{"compound": "Nb₃Ru₄Al", "space_group": "R-3m, rhombohedral", "system": "on the lattice of Nb3Ru4In", "method": "PET-MAD-S 1.6 (machine-learned potential)", "bulk modulus [GPa]": 171}
{"compound": "Ag₂S₃", "space_group": "Fdd2, orthorhombic", "method": "PBEsol", "bulk modulus [GPa]": 25}
{"compound": "Zr₂FeIn₃", "space_group": "P6₃/mmc, hexagonal", "method": "MACE-MPA-0 (machine-learned potential)", "remark": "not the ground state", "bulk modulus [GPa]": 87}
{"compound": "Al4P3As", "space_group": "R3m", "method": "PBEsol", "bulk modulus [GPa]": 83}
{"compound": "Mg₅BeNiSe₈", "space_group": "Immm, orthorhombic", "method": "PET-MAD-S 1.6 (machine-learned potential)", "bulk modulus [GPa]": 57}
{"compound": "Mg₃STe₂", "space_group": "P3m1, trigonal", "method": "r2SCAN", "bulk modulus [GPa]": 42}
{"compound": "TiRhCoPb", "space_group": "R3m, rhombohedral", "method": "PET-OMat-S (machine-learned potential)", "bulk modulus [GPa]": 145}
{"compound": "Nb₈Ru₃Cu₅", "space_group": "P4mm, tetragonal", "method": "MACE-MPA-0 (machine-learned potential)", "bulk modulus [GPa]": 157}
{"compound": "PbCdSn2Se4", "space_group": "Cccm", "method": "PET-MAD-S 1.6 (machine-learned potential)", "bulk modulus [GPa]": 52}
{"compound": "CdSbAs", "space_group": "P3m1, trigonal", "method": "PBEsol", "bulk modulus [GPa]": 55}
{"compound": "Rb₂KI₃Br₆", "space_group": "C2/m, monoclinic", "method": "PET-OMAD-S (machine-learned potential)", "bulk modulus [GPa]": 12}
{"compound": "Y₅Cu₄Al", "space_group": "P4/mmm, tetragonal", "system": "on the lattice of Sc5Cu4Al", "method": "PET-OMat-S (machine-learned potential)", "bulk modulus [GPa]": 144}
{"compound": "Sc4InSnC2", "space_group": "P-6m2", "method": "PET-OMAD-S (machine-learned potential)", "bulk modulus [GPa]": 83}
{"compound": "TiNbCo5Pt", "space_group": "Pmm2", "method": "PET-OMat-S (machine-learned potential)", "bulk modulus [GPa]": 192}
{"compound": "ZrPt₅Ag₂", "space_group": "I4/mmm, tetragonal", "method": "r2SCAN", "bulk modulus [GPa]": 191}
{"compound": "AgCdF3", "space_group": "Pm-3m", "method": "PBEsol", "bulk modulus [GPa]": 72}
{"compound": "Cd₂Zn₄Se₃Te₃", "space_group": "P3m1, trigonal", "method": "Stillinger-Weber (force field)", "bulk modulus [GPa]": 59}
{"compound": "CsGeBiCl₆", "space_group": "P312, trigonal", "method": "PBEsol", "bulk modulus [GPa]": 13}
{"compound": "Co₃IrNi₄", "space_group": "P4/mmm, tetragonal", "method": "MACE-MPA-0 (machine-learned potential)", "bulk modulus [GPa]": 237}
{"compound": "IrCuAl", "space_group": "Imma, orthorhombic", "method": "MACE-MPA-0 (machine-learned potential)", "bulk modulus [GPa]": 194}
{"compound": "Pb₂ZnO₃", "space_group": "P-3m1, trigonal", "method": "LDA", "remark": "doubtful: the cell is unstable against strain in DFT", "bulk modulus [GPa]": 129}
{"compound": "Mg₃CdHf₄Pd₆", "space_group": "Pm, monoclinic", "method": "PET-OMat-S (machine-learned potential)", "bulk modulus [GPa]": 106}
{"compound": "Nb₃Ga₄", "space_group": "Immm, orthorhombic", "method": "PET-MAD-S 1.6 (machine-learned potential)", "bulk modulus [GPa]": 144}
{"compound": "BaMg₂LaFe", "space_group": "P4/mmm, tetragonal", "method": "SevenNet-l3i5 (machine-learned potential)", "bulk modulus [GPa]": 35}